Simulation summary

## O interstitial near the amorphous HfO₂/amorphous InGaZnO₄ interface, 0.8 Å into the amorphous InGaZnO4 from interface 2, bonded to 1 Hf + 1 In + 1 O at charge +1, bonded to 1 Ga + 2 Hf at charge -2
hybrid DFT (HSE06) results
remark: one site in one model; this method missed its lab check; includes rebonding
optical (vertical) transition level ε_opt(+1→0) with respect to the valence band maximum of amorphous InGaZnO₄: 3.29 eV
Franck-Condon shift in the final state of the +1 → 0 charge transition: 1.67 eV
mass-weighted atomic displacement on charge capture or emission, ΔQ (+1/0): 6.3 amu^½ Å

## Zn on Si's site near the interface of amorphous SiO2 on amorphous InGaZnO4 (model 2), 1.6 Å into the amorphous SiO2 from interface 2, at a site bonded to 4 O
hybrid DFT (HSE06) results
remark: one site in one model; a metastable level; includes a wider rearrangement of the stack; involves a charge at which the stack's own anions bond to each other; not converged with the cell's size; this method missed its lab check; includes rebonding
optical (vertical) transition level ε_opt(+1→0) with respect to the valence band maximum of amorphous InGaZnO₄: 3.35 eV
Franck-Condon shift in the final state of the +1 → 0 charge transition: 1.92 eV
mass-weighted atomic displacement on charge capture or emission, ΔQ (+1/0): 10.0 amu^½ Å